DFT results

diamond (C), substitutional Tc atom, charge +1, spin 1, about Td symmetry, nucleus: C with 3 C at 1.51 Å and 1 Tc at 1.84 Å, 1.84 Å from the atom with the most spin, mean of 4 alike by PBEsol on HSE06 geometries → isotropic ¹³C hyperfine coupling constant -10.1 MHz, ¹³C anisotropic hyperfine parameter b (A∥ = a + 2b) 0.07 MHz, Voronoi spin population of the atom 0.031 electrons
amorphous In-Zn-O with In:Zn = 2:1, O atom (bonded to 3 In and 1 Zn; 2.63 Å from the defect) at an O vacancy with one H 3.7 Å away (charge -1; as H on metal; the missing O was bonded to 1 In and 2 Zn; the metals nearest to the vacant site are Zn at 1.7 Å, In at 1.8 Å, Zn at 1.8 Å, Zn at 3.0 Å and In at 3.4 Å) by HSE06 on r2SCAN geometries (remark: such values missed their lab check; a learned potential made the glass; it may ionize in a larger cell; metals trap two of the electrons, and in HSE06 such forms are almost never as stable as charge +1) → oxygen-17 quadrupolar coupling C_Q -2.63 MHz
amorphous In-Ga-Zn oxide (In:Ga:Zn = 2:2:1), O atom (of a hydroxyl; neighbours Zn at 2.02 Å (which has 4 O), Ga at 2.03 Å (5 O), In at 2.30 Å (6 O); H at 0.971 Å; 0.97 Å from the defect) at interstitial H (charge +1; as a hydroxyl; nearest metals Ga at 2.4 Å, In at 2.5 Å, Ga at 2.5 Å, Zn at 2.6 Å and Ga at 2.9 Å), 1 eV broadening, energy scale calibrated to ZnO's measured peak by LAK with a full core hole on r2SCAN geometries (remark: such values missed their lab check; a learned potential made the glass) → O K-edge onset energy (σ = 0.25 Mb) 534.13 eV, centre of gravity of the oxygen K-edge X-ray absorption spectrum over 528–548 eV 539.32 eV, oxygen K-edge absorption peak energy (1st of 4 peaks) 536.4 eV, O K-edge photoabsorption peak location (no. 2 of 4) 540.2 eV, energy of the 3rd of 4 peaks in the O K-edge XAS spectrum 543.5 eV, 4th peak energy in O K-XANES (of 4 peaks) 547.2 eV
amorphous silicon oxycarbide with 9% C and no H (modelled as Si42C10O64), reaction Si-C + H2S → Si-SH + H-C of one molecule with one Si-C bond, mean over 3 typical bonds by r2SCAN+rVV10 (remark: this method missed its lab check on reaction energies; the glass is a bond-switching model; many such bonds gave no path) → ΔE_rxn (vs. free molecule + empty glass, negative = favourable) 1.11 eV